Simulation summary

Crystal, Symmetry, Functional, Result
Al2BeN4Si, Pc, "a learned potential, quasi-harmonic to first order, on a structure that the potential relaxed and DFT didn't", "orientationally averaged coefficient of linear thermal expansion α at room temperature from a machine-learned interatomic potential 3.1 ppm/°C; MLIP-predicted mean CLTE, 300 K to 1000 K 5.2 ppm/°C; thermodynamic Grüneisen parameter at room temperature computed with a machine-learned interatomic potential 0.83; MLIP-predicted isochoric thermal pressure coefficient at room temperature 2.03 MPa/K"
TiSn2O6, P42/mnm, "a learned potential, quasi-harmonic to first order, on a structure that the potential relaxed and DFT didn't", "orientationally averaged coefficient of linear thermal expansion α at room temperature from a machine-learned interatomic potential 3.8 ppm/°C; MLIP-predicted mean CLTE, 300 K to 1000 K 5.2 ppm/°C; thermodynamic Grüneisen parameter at room temperature computed with a machine-learned interatomic potential 0.94; MLIP-predicted isochoric thermal pressure coefficient at room temperature 2.52 MPa/K; linear thermal expansion coefficient along the a axis at room temperature from a machine-learning potential 3.4 ppm/°C; coefficient of thermal expansion in the b direction at room temperature calculated with a machine learning interatomic potential 3.4 ppm/°C"
CoLi4Ni3O16P4, Pm, "a learned potential, quasi-harmonic to first order, on a structure that the potential relaxed and DFT didn't", "orientationally averaged coefficient of linear thermal expansion α at room temperature from a machine-learned interatomic potential 12.2 ppm/°C; MLIP-predicted mean CLTE, 300 K to 1000 K 14.3 ppm/°C; thermodynamic Grüneisen parameter at room temperature computed with a machine-learned interatomic potential 1.42; MLIP-predicted isochoric thermal pressure coefficient at room temperature 4.01 MPa/K"
CeN2Sr, R-3m, "a learned potential, quasi-harmonic to first order, on a structure that the potential relaxed and DFT didn't", "orientationally averaged coefficient of linear thermal expansion α at room temperature from a machine-learned interatomic potential 9.4 ppm/°C; MLIP-predicted mean CLTE, 300 K to 1000 K 10.1 ppm/°C; thermodynamic Grüneisen parameter at room temperature computed with a machine-learned interatomic potential 1.67; MLIP-predicted isochoric thermal pressure coefficient at room temperature 3.59 MPa/K; linear thermal expansion coefficient along the a axis at room temperature from a machine-learning potential 8.7 ppm/°C; coefficient of thermal expansion in the b direction at room temperature calculated with a machine learning interatomic potential 8.7 ppm/°C"